Calculated properties

Within ωB97M-V//ωB97X-D3(BJ), gaseous WO2(NH2) (name: amidodioxotungsten) is found to have an energy change of the cation on relaxation from the neutral geometry of -0.55 eV and an E(anion//anion) − E(anion//neutral) of -0.13 eV.
gaseous W(C2Me2)(CO)4 (name: (2-butyne)tetracarbonyltungsten) was studied in ωB97M-V//ωB97X-D3(BJ), where its energy change of the cation on relaxation from the neutral geometry equals -0.27 eV and its E(anion//anion) − E(anion//neutral) equals -0.31 eV.
gaseous CF3CF=CH2 (name: 2,3,3,3-tetrafluoropropene) was studied in ωB97M-V//ωB97X-D3(BJ), where its energy change of the cation on relaxation from the neutral geometry equals -0.43 eV.
gaseous TaCl4(SMe) (name: tetrachloro(methanethiolato)tantalum) was studied in ωB97M-V//ωB97X-D3(BJ), where its energy change of the cation on relaxation from the neutral geometry equals -0.95 eV and its E(anion//anion) − E(anion//neutral) equals -0.29 eV.
Within ωB97M-V//ωB97X-D3(BJ), gaseous BMe2(StBu) (name: (tert-butanethiolato)dimethylborane) is found to have an energy change of the cation on relaxation from the neutral geometry of -0.53 eV.
gaseous InBr2 (name: indium dibromide) was studied in ωB97M-V//ωB97X-D3(BJ), where its energy change of the cation on relaxation from the neutral geometry equals -0.96 eV and its E(anion//anion) − E(anion//neutral) equals -0.59 eV.
Within ωB97M-V//ωB97X-D3(BJ), gaseous OsBr4 (name: osmium tetrabromide) (remark: a ground state's spin is unsure) is found to have an energy change of the cation on relaxation from the neutral geometry of -0.08 eV and an E(anion//anion) − E(anion//neutral) of -1.36 eV.
Within ωB97M-V//ωB97X-D3(BJ), gaseous NiHCl (name: chlorohydridonickel) is found to have an energy change of the cation on relaxation from the neutral geometry (with rearrangement) of -2.99 eV and an E(anion//anion) − E(anion//neutral) of -0.23 eV.
Within ωB97M-V//ωB97X-D3(BJ), gaseous c-C5F10 (name: decafluorocyclopentane) is found to have an energy change of the cation on relaxation from the neutral geometry of -0.94 eV.
gaseous SiHMe(OEt)2 (name: diethoxy(methyl)silane (DEMS)) was studied in ωB97M-V//ωB97X-D3(BJ), where its energy change of the cation on relaxation from the neutral geometry equals -0.68 eV.
Within ωB97M-V//ωB97X-D3(BJ), gaseous Ta(SH)4 (name: tetrakis(sulfanyl)tantalum) is found to have an energy change of the cation on relaxation from the neutral geometry of -0.46 eV.
gaseous ZnCl2(NHMe2) (name: dichloro(dimethylamine)zinc) was studied in ωB97M-V//ωB97X-D3(BJ), where its cation relaxation energy, E(relaxed) − E(at neutral geometry), for a cation in loosely bound fragments equals -1.32 eV.